Computed values

clean tungsten (110) surface, trichloro(cyclopentadienyl)hafnium adsorbed on a full inhibitor layer of acetylacetone (enol) (bound by Hacac → C5H7O2* + ½ H2; 2.7 per nm²), 1.48 nm² cell / rev-vdW-DF2//r²SCAN+rVV10 (remark: not checked against measurements) / molecular ΔE_ads (negative for binding) -0.48 eV
amorphous Ta2O5 with 4.7×10¹⁴ OH/cm², H2O adsorbed on a full inhibitor layer of (dimethylamino)trimethylsilane (bound by SiMe3(NMe2) + H* → SiC3H9* + C2H7N; 3.9 per nm²), 1.27 nm² cell / rev-vdW-DF2//r²SCAN+rVV10 (remark: r2SCAN+rVV10 missed its lab check on layers' densities and losses; one patch of a glass that a learned potential made; the slab has a lower form) / molecular ΔE_ads (negative for binding) -0.66 eV
clean copper (111) surface, pentakis(dimethylamido)tantalum adsorbed on a full inhibitor layer of acetic acid (bound by AcOH → C2H3O2* + ½ H2; 6.7 per nm²), 1.48 nm² cell / rev-vdW-DF2//r²SCAN+rVV10 (remark: not checked against measurements) / molecular ΔE_ads (negative for binding) -0.50 eV
methylated amorphous SiO2 with 2.8 × 10¹⁴ Si-CH3/cm² and 1.4 × 10¹⁴ OH/cm² (SiOCH model), (tert-butylimido)tris(dimethylamido)tantalum adsorbed on a full inhibitor layer of (dimethylamino)trimethylsilane (bound by SiMe3(NMe2) + H* → SiC3H9* + C2H7N; 0.7 per nm²), 1.45 nm² cell / optB88-vdW//r²SCAN+rVV10 (remark: not checked against measurements; one patch of a glass that a learned potential made; the slab may have a lower form) / molecular ΔE_ads (negative for binding) -1.29 eV
hydroxylated monoclinic ZrO2(-111), with 4.5 bridging OH per nm², carrying the product of O-H* + RuO4 → O-RuO3(OH)*, H2 adsorbed, 1.33 nm² cell / rev-vdW-DF2//r²SCAN+rVV10 (remark: not checked against measurements) / molecular ΔE_ads (negative for binding) -0.07 eV
bare Ru(0001), tris(dimethylamino)silane adsorbed on a full inhibitor layer of (dimethylamino)trimethylsilane (bound by SiMe3(NMe2) → SiC5H14N* + ½ H2; 1.9 per nm²), less one molecule per cell,, 1.57 nm² cell / r²SCAN+rVV10 (remark: not checked against measurements) / molecular ΔE_ads (negative for binding) -1.61 eV
a-WO3 surface (4.1 OH nm⁻²) representing the native oxide of tungsten, 3-hexyne adsorbed, 1.46 nm² cell / HSE06-D3(BJ)//r²SCAN+rVV10 (remark: not checked against measurements; one patch of a glass that a learned potential made) / molecular ΔE_ads (negative for binding) -0.84 eV
a-Si3N4 with 4.3 NH2/nm² and 4.3 NH/nm², dicarbonyl(methylcyclopentadienyl)(nitrosyl)molybdenum adsorbed on a full inhibitor layer of acetylacetone (enol) (bound by Hacac + NH2* → C5H7O2* + NH3; 3.4 per nm²), less one molecule per cell,, 1.16 nm² cell / ωB97M-V//r²SCAN+rVV10 (remark: not checked against measurements; one patch of a glass that a learned potential made; the slab has a lower form) / molecular ΔE_ads (negative for binding) -0.94 eV
amorphous Al2O3 with 7.2×10¹⁴ OH/cm², benzoic acid adsorbed, 1.11 nm² cell / ωB97M-V//r²SCAN+rVV10 (remark: not checked against measurements; includes a surface proton's move; one patch of a glass that a learned potential made; the slab has a lower form) / molecular ΔE_ads (negative for binding) -1.61 eV
clean (100) surface of TiN, (1-ethyl-1,4-cyclohexadiene)(ethylbenzene)ruthenium adsorbed on a full inhibitor layer of aniline (bound by aniline → C6H6N* + ½ H2; 4.5 per nm²), less one molecule per cell,, 1.78 nm² cell / optB88-vdW//r²SCAN+rVV10 (remark: not checked against measurements; its electronic state is in doubt) / molecular ΔE_ads (negative for binding) -1.11 eV
amorphous HfO2 with 6.7×10¹⁴ OH/cm², tetrakis(dimethylamido)hafnium adsorbed on a full inhibitor layer of butylamine (bound by BuNH2 + OH* → C4H10N* + H2O; 4.2 per nm²), less one molecule per cell,, 1.19 nm² cell / HSE06-D3(BJ)//r²SCAN+rVV10 (remark: not checked against measurements; one patch of a glass that a learned potential made; the adsorbed precursor has a lower state, perhaps behind a barrier) / molecular ΔE_ads (negative for binding) -0.91 eV
Si(100)-(2×1), with one Cl on each dimer atom, SiH4 adsorbed, 1.18 nm² cell / ωB97M-V//r²SCAN+rVV10 (remark: not checked against measurements) / molecular ΔE_ads (negative for binding) -0.15 eV
Mo(110) surface covered by half a monolayer of oxygen on triply coordinated sites in a (2×1) pattern, RuO4 adsorbed, 1.12 nm² cell / RPBE//r²SCAN+rVV10 (remark: not checked against measurements; includes a rearrangement of the surface; the adsorbed molecule has a nearly broken bond) / molecular ΔE_ads (negative for binding) -4.47 eV
clean cobalt (0001) surface, tricarbonyl(trimethylenemethane)ruthenium adsorbed on a full inhibitor layer of acetylacetone (enol) (bound by Hacac → C5H7O2* + ½ H2; 2.7 per nm²), less one molecule per cell,, 1.47 nm² cell / r²SCAN+rVV10 (remark: not checked against measurements; the inhibitors move aside, over an unknown barrier) / molecular ΔE_ads (negative for binding) -2.04 eV